Co2VTiSi2 in P2_1/m, (010)-oriented surface, 7.3 Å film
functional: WC
work function: 4.36 eV